When the reaction butanal → butanal* (bound by its C and its O, with one of the surface's OH pulled off it and onto the C in the product's settled form) on amorphous Al2O3 with 7.2 OH per nm² (1.11 nm² cell) is calculated with optB88-vdW//r²SCAN+rVV10 (remark: not checked against measurements; one patch of a glass that a learned potential made; the slab has a lower form), the reaction energy (from the separated reactants to the adsorbed products, with the surface annealed) is -0.97 eV. When the reaction Ru(tmm)(CO)3 → Ru(tmm)(CO)3* (between the inhibitors; Ru(tmm)(CO)3 = tricarbonyl(trimethylenemethane)ruthenium) at a full inhibitor layer of trimethoxy(propyl)silane (bound by Si(nPr)(OMe)3 → SiC6H15O3* + ½ H2; 1.4 per nm²) on bare Co(0001) slab (simulation cell cross-section 1.47 nm²) is calculated with r²SCAN+rVV10 (remark: not checked against measurements), the reaction energy (from the separated reactants to the adsorbed products) is -2.38 eV. When the reaction Mo(CO)6 → Mo(CO)5* + CO* at a full inhibitor layer of trimethoxy(phenyl)silane (bound by SiPh(OMe)3 → SiC9H13O3* + ½ H2; 1.3 per nm²), less one molecule per cell, on bare W(110) slab (simulation cell cross-section 1.48 nm²) is calculated with optB88-vdW//r²SCAN+rVV10 (remark: not checked against measurements), the reaction energy (from the separated reactants to the adsorbed products) is -4.67 eV. When the reaction Ru(C5H5)* + H2 → RuH* + CpH on β-Si3N4(0001) with 6.0 OH and 6.0 NH per nm², carrying the product of O-H* + RuCp2 → O-Ru(C5H5)* + CpH (simulation cell cross-section 1.50 nm²) is calculated with HSE06-D3(BJ)//r²SCAN+rVV10 (remark: not checked against measurements; the slab has a lower form), the reaction energy (from the separated reactants to the separated products) is 2.35 eV. When the reaction MoF6 → MoF4* + F* + F* at a full inhibitor layer of trimethoxy(propyl)silane (bound by Si(nPr)(OMe)3 → SiC5H13O2* + CH2O* + ½ H2; 2.0 per nm²), less one molecule per cell, on bare Mo(110) slab (simulation cell cross-section 1.54 nm²) is calculated with rev-vdW-DF2//r²SCAN+rVV10 (remark: not checked against measurements; its electronic state is in doubt), the reaction energy (from the separated reactants to the adsorbed products) is -4.23 eV. We ran r²SCAN+rVV10 on the reaction MoO2Cl2 → MoO2Cl* + Cl* at a full inhibitor layer of (dimethylamino)trimethylsilane (bound by SiMe3(NMe2) → SiC5H14N* + ½ H2; 1.9 per nm²) on bare Cu(110) slab (simulation cell cross-section 1.08 nm²) (remark: not checked against measurements) and found that its reaction energy (from the separated reactants to the adsorbed products) is -2.14 eV. When the reaction O-H* + Ru(PhEt)(Et-chd) → O-Ru(PhEt)(Et-chd·H)* (Ru(PhEt)(Et-chd) = (1-ethyl-1,4-cyclohexadiene)(ethylbenzene)ruthenium) on amorphous InGaZnO4 with 6.9 OH per nm² (1.16 nm² cell) is calculated with rev-vdW-DF2//r²SCAN+rVV10 (remark: not checked against measurements; one patch of a glass that a learned potential made; the slab has a lower form), the reaction energy (from the separated reactants to the adsorbed products) is -0.72 eV. When the reaction HfCp(NMe2)3 → Hf(C5H5)(NMe2)2* + NMe2* (HfCp(NMe2)3 = (cyclopentadienyl)tris(dimethylamido)hafnium) on bare amorphous HfO2 (1.19 nm² cell) is calculated with r²SCAN+rVV10 (remark: not checked against measurements; one patch of a glass that a learned potential made), the reaction energy (from the separated reactants to the adsorbed products, with the surface annealed) is -4.14 eV. We ran optB88-vdW//r²SCAN+rVV10 on the reaction Ru(tmm)(CO)3 → Ru(tmm)(CO)2* + CO (Ru(tmm)(CO)3 = tricarbonyl(trimethylenemethane)ruthenium) at a full inhibitor layer of aniline (bound by aniline + OH* → C6H6N* + H2O; 2.7 per nm²) on amorphous MoO₃, OH coverage 4.1 nm⁻² (native MoOx model) (simulation cell cross-section 1.46 nm²) (remark: not checked against measurements; one patch of a glass that a learned potential made) and found that its reaction energy (from the separated reactants to the adsorbed products) is 0.28 eV. We ran rev-vdW-DF2//r²SCAN+rVV10 on the reaction Ru(tmm)(CO)3 → C7H5O3Ru* + H* (by C-H scission; Ru(tmm)(CO)3 = tricarbonyl(trimethylenemethane)ruthenium) at a full inhibitor layer of acetone (bound by acetone → C3H5O* + ½ H2; 4.4 per nm²) on bare Ru(0001) (1.57 nm² cell) (remark: not checked against measurements; no path to this product was searched; the inhibitors move aside, over an unknown barrier) and found that its reaction energy (from the separated reactants to the adsorbed products) is 0.47 eV. We ran HSE06-D3(BJ)//r²SCAN+rVV10 with a ωB97M-V cluster correction on the reaction MoO2Cl2 → MoOCl2(H)* + O* (in which the surface's Si-Ge bond parts, with what it took from the surface in brackets, with further changes of bonds) on Si₀.₅Ge₀.₅(100) terminated with OH on the Si atom and H on the Ge atom of every dimer, on alternate sides of the row (simulation cell cross-section 1.22 nm²) (remark: not checked against measurements; one random arrangement of the alloy; other bonds change too) and found that its reaction energy (from the separated reactants to the adsorbed products) is -2.18 eV. We ran r²SCAN+rVV10 on the reaction O-H* + Hf(NMe2)4 → O-Hf(NMe2)3* + HNMe2 (Hf(NMe2)4 = tetrakis(dimethylamido)hafnium) at a full inhibitor layer of (dimethylamino)dimethyl(octyl)silane (bound by SiMe2(nOct)(NMe2) + H* → SiC10H23* + C2H7N; 2.8 per nm²) on a-SiO₂ (4.1 OH/nm²) (simulation cell cross-section 1.45 nm²) (remark: not checked against measurements; one patch of a glass that a learned potential made; the slab has a lower form) and found that its reaction energy (from the separated reactants to the adsorbed products) is 1.65 eV. When the reaction Ru(cymene)(chd·H)* + H2 → RuH(cymene)* + chd·H2 on Si(100)-(2×1), with one H on each dimer atom, carrying the product of Si-H* + Ru(cymene)(chd) → Si-Ru(cymene)(chd·H)* (simulation cell cross-section 1.18 nm²) is calculated with rev-vdW-DF2//r²SCAN+rVV10 (remark: not checked against measurements; the precursor's own reaction is doubtful), the reaction energy (from the separated reactants to the separated products) is -0.40 eV. When the reaction Ru(acac)2(CO)2 → C12H13O6Ru* + H* (by C-H scission; Ru(acac)2(CO)2 = bis(acetylacetonato)dicarbonylruthenium) on bare Pt(111) slab (simulation cell cross-section 1.67 nm²) is calculated with RPBE//r²SCAN+rVV10 (remark: not checked against measurements; its electronic state is in doubt), the reaction energy (from the separated reactants to the adsorbed products) is 0.96 eV. When the reaction Mo(CO)6 → Mo(CO)5* + CO* on clean NiSi(010) (Pnma setting, b the shortest axis) (simulation cell cross-section 1.13 nm²) is calculated with optB88-vdW//r²SCAN+rVV10 (remark: not checked against measurements; the slab has a lower form), the reaction energy (from the separated reactants to the adsorbed products) is -1.77 eV. When the reaction HfCp(NMe2)3 → C11H22HfN3* + H* (by C-H scission, on the surface's metal atoms; HfCp(NMe2)3 = (cyclopentadienyl)tris(dimethylamido)hafnium) on bare cubic TaN(100), distorted (1.54 nm² cell) is calculated with optB88-vdW//r²SCAN+rVV10 (remark: not checked against measurements; a structure isn't fully relaxed; its electronic state is in doubt; the ideal slab's distortion is peculiar to this cell), the reaction energy (from the separated reactants to the adsorbed products) is -3.78 eV. When the reaction AlMe3 → C3H8Al* + H* (by C-H scission; AlMe3 = trimethylaluminium) on disordered RuO₂ layer on Ru(0001), with 3.8 OH per nm² (a model of ruthenium's native oxide) (simulation cell cross-section 1.57 nm²) is calculated with rev-vdW-DF2//r²SCAN+rVV10 (remark: not checked against measurements; a structure isn't fully relaxed; its electronic state is in doubt; one patch of a glass that a learned potential made; other bonds change too; the reference surface relaxed to a lower form), the reaction energy (from the separated reactants to the adsorbed products) is -1.53 eV. When the reaction MoCl5 → MoCl4* + Cl* at a full inhibitor layer of 3-hexyne (bound by hexyne + H* → C6H11*; 2.8 per nm²) on wurtzite-structure (B4) CoO(0001) with 5.7 bridging OH per nm², standing in for the native oxide of cobalt (simulation cell cross-section 1.40 nm²) is calculated with rev-vdW-DF2//r²SCAN+rVV10 (remark: not checked against measurements; its electronic state is in doubt; this method nearly closes the oxide's gap), the reaction energy (from the separated reactants to the adsorbed products) is -0.56 eV. When the reaction PH2(tBu) → PH(tBu)* + H* (PH2(tBu) = (tert-butyl)phosphine) on Ge(100) (2×1) reconstructed surface with every dimer atom capped by one H (simulation cell cross-section 1.28 nm²) is calculated with HSE06-D3(BJ)//r²SCAN+rVV10 (remark: not checked against measurements), the reaction energy (from the separated reactants to the adsorbed products) is -0.51 eV. We ran HSE06-D3(BJ)//r²SCAN+rVV10 on the reaction Ru(acac)2* + H2 → RuH(acac)* + Hacac on amorphous TiO2 with 4.1 OH per nm², carrying the product of O-H* + Ru(acac)3 → O-Ru(acac)2* + Hacac (1.46 nm² cell) (remark: not checked against measurements; one patch of a glass that a learned potential made; the precursor's own reaction is doubtful) and found that its reaction energy (from the separated reactants to the adsorbed products) is 0.68 eV, its reaction energy (from the separated reactants to the separated products) is 1.16 eV and its desorption energy of the gaseous product is 0.48 eV. We ran ωB97M-V//r²SCAN+rVV10 on the reaction Ru(acac)2(CO)2 → Ru(acac)(CO)2* + acac* (Ru(acac)2(CO)2 = bis(acetylacetonato)dicarbonylruthenium) on hydroxylated monoclinic ZrO₂ (1̄11) surface with a bridging OH density of 4.5 nm⁻² (simulation cell cross-section 1.33 nm²) (remark: not checked against measurements) and found that its reaction energy (from the separated reactants to the adsorbed products, with the surface annealed) is -2.42 eV. We ran rev-vdW-DF2//r²SCAN+rVV10 on the reaction O-H* + Ru(cymene)(chd) → O-Ru(chd)(cymene·H)* (Ru(cymene)(chd) = (1,3-cyclohexadiene)(p-cymene)ruthenium) on a-Ta₂O₅ (4.7 OH/nm²) (simulation cell cross-section 1.27 nm²) (remark: not checked against measurements; one patch of a glass that a learned potential made; the slab has a lower form) and found that its reaction energy (from the separated reactants to the adsorbed products) is -0.26 eV. We ran RPBE//r²SCAN+rVV10 on the reaction HfCp(NMe2)3 → C11H22HfN3* + H* (by C-H scission; HfCp(NMe2)3 = (cyclopentadienyl)tris(dimethylamido)hafnium) on bare Ir(111) slab (simulation cell cross-section 1.02 nm²) (remark: not checked against measurements) and found that its reaction energy (from the separated reactants to the adsorbed products) is 0.44 eV. We ran optB88-vdW//r²SCAN+rVV10 on the reaction Co(CO)3(NO) → Co(CO)3* + NO* at a full inhibitor layer of aniline (bound by aniline → C6H6N* + ½ H2; 4.5 per nm²) on TiN(100) (clean surface) (simulation cell cross-section 1.78 nm²) (remark: not checked against measurements) and found that its reaction energy (from the separated reactants to the adsorbed products) is 1.66 eV. When the reaction Ru(acac)(CO)2* + H2 → RuH(CO)2* + Hacac on amorphous WO3 with 4.1 OH per nm² (a model of tungsten's native oxide), carrying the product of O-H* + Ru(acac)2(CO)2 → O-Ru(acac)(CO)2* + Hacac (simulation cell cross-section 1.46 nm²) is calculated with optB88-vdW//r²SCAN+rVV10 (remark: not checked against measurements; one patch of a glass that a learned potential made; the precursor's own reaction is doubtful), the reaction energy (from the separated reactants to the adsorbed products) is 0.19 eV, the reaction energy (from the separated reactants to the separated products) is 0.84 eV and the desorption energy of the gaseous product is 0.65 eV. When the reaction [C4H9S]* + MoCl5 → Cl* + [C4H9S]MoCl4 at a full inhibitor layer of butanethiol (bound by BuSH → C4H9S* + ½ H2; 6.5 per nm²), less one molecule per cell, on NiAl(110) (clean surface) (simulation cell cross-section 0.92 nm²) is calculated with optB88-vdW//r²SCAN+rVV10 (remark: not checked against measurements; the reference layer relaxed to a lower form), the reaction energy (from the separated reactants to the separated products) is -0.44 eV.